Calculated properties

β-moly disilicide, (0001) surface, 4.4 Å film by r²SCAN -> ⟨d_NN⟩ 2.498 Å, film thickness (nucleus to nucleus) 2.168 Å, smallest interatomic separation 2.498 Å
VNb (Cmmm), (100) surface, 4.8 Å film by GGA-PBE -> ⟨d_NN⟩ 2.557 Å, film thickness (nucleus to nucleus) 2.950 Å, smallest interatomic separation 2.514 Å
MoSe2 (molybdenum(IV) selenide) (P2_1/m), 2D sheet, 3 layers by r2SCAN+D3(BJ) -> ⟨d_NN⟩ 2.535 Å, distance between the outermost atomic planes 16.64 Å, mean spacing of neighbouring layers 6.462 Å
corundum-type In2O3 (R-3c), (0001) surface, 7.3 Å film by GGA-PBEsol -> ⟨d_NN⟩ 2.065 Å, film thickness (nucleus to nucleus) 4.902 Å, smallest interatomic separation 1.990 Å
AuHf2 (I4/mmm), (001) surface, 17.3 Å film by GGA-PBEsol -> ⟨d_NN⟩ 2.920 Å, film thickness (nucleus to nucleus) 15.10 Å, smallest interatomic separation 2.909 Å
WHfO4 (P2_1), (001) surface, 10.3 Å film by GGA-PBEsol -> ⟨d_NN⟩ 2.005 Å, film thickness (nucleus to nucleus) 9.363 Å, smallest interatomic separation 1.913 Å
SrCa5 (C2/m), (100) surface, 13.0 Å film by GGA-PBE -> ⟨d_NN⟩ 3.865 Å, film thickness (nucleus to nucleus) 10.04 Å, smallest interatomic separation 3.828 Å
Ru2VTa (P4/mmm), (110) surface, 8.3 Å film by GGA-PBEsol -> ⟨d_NN⟩ 2.554 Å, film thickness (nucleus to nucleus) 6.341 Å, smallest interatomic separation 2.454 Å
C54 titanium digermanide (Fddd), (001) surface, 13.2 Å film by GGA-PBE -> ⟨d_NN⟩ 2.635 Å, film thickness (nucleus to nucleus) 11.32 Å, smallest interatomic separation 2.577 Å
BiSbTe3 (P2_1/m), 2D sheet, 1 layer by PBE+D3(BJ) -> ⟨d_NN⟩ 3.025 Å, distance between the outermost atomic planes 7.507 Å, a 4.290 Å, lattice parameter b 7.449 Å
Ga5InSe6 (Cm), 2D sheet, 1 layer by r2SCAN+D3(BJ) -> ⟨d_NN⟩ 2.464 Å, distance between the outermost atomic planes 4.848 Å, a 6.576 Å
Ag (metallic silver), slab model of the (0001) surface, about 14 Å thick, with In for the outermost Ag by GGA-PBE -> ⟨d_NN⟩ 2.935 Å, distance between the outermost atomic planes 12.42 Å, nearest-neighbour separation between a substitutional atom and the host film 3.113 Å